Calculations on the complex formed by the fluorine interstitial and selenium on a lattice site in Si-I (charge 0, spin 1/2, about Cs symmetry, nucleus: F with 1 Si at 1.62 Å, part of the defect, 3.13 Å from the atom with the most spin) with HSE06 hybrid DFT (remark: probably depends on the cell's size; sensitive to the k-mesh; in a test radical the isotropic part was over 25% off the all-electron value) yield a smallest-magnitude principal value of the ¹⁹F hyperfine tensor of 15.8 MHz, an intermediate-magnitude principal value of the ¹⁹F hyperfine tensor of 16.0 MHz, a ¹⁹F hyperfine A-tensor eigenvalue with the largest absolute value of 28.2 MHz and a core-polarization contribution to the isotropic ¹⁹F hyperfine constant of -1.44 MHz.
Calculations on F on O's site next to Nb on Zr's site in monoclinic ZrO2 (P21/c) (charge 0, spin 1, on the O site with 3 Zr at a mean 2.09 Å, about C1 symmetry, nucleus: F with 2 Zr at 2.15 to 2.26 Å and 1 Nb at 2.22 Å, part of the defect, 2.22 Å from the atom with the most spin) with HSE06 hybrid DFT (remark: in a test radical the isotropic part was over 25% off the all-electron value) yield a smallest-magnitude principal value of the ¹⁹F hyperfine tensor of -5.34 MHz, an intermediate-magnitude principal value of the ¹⁹F hyperfine tensor of -18.0 MHz, a ¹⁹F hyperfine A-tensor eigenvalue with the largest absolute value of 19.2 MHz and a core-polarization contribution to the isotropic ¹⁹F hyperfine constant of -6.98 MHz.
With HSE06 hybrid DFT, we obtain for the complex formed by a nitrogen substitutional on oxygen and a fluorine substitutional on oxygen in ZrSiO4 (No. 141) (charge -1, spin 1/2, about Cs symmetry, nucleus: F with 1 Si at 1.67 Å and 2 Zr at 2.26 to 2.57 Å, part of the defect, 2.26 Å from the atom with the most spin) (remark: this charge is never the stable one; in a test radical the isotropic part was over 25% off the all-electron value) a smallest-magnitude principal value of the ¹⁹F hyperfine tensor of 20.7 MHz, an intermediate-magnitude principal value of the ¹⁹F hyperfine tensor of -26.0 MHz, a ¹⁹F hyperfine A-tensor eigenvalue with the largest absolute value of -29.9 MHz and a core-polarization contribution to the isotropic ¹⁹F hyperfine constant of -8.22 MHz.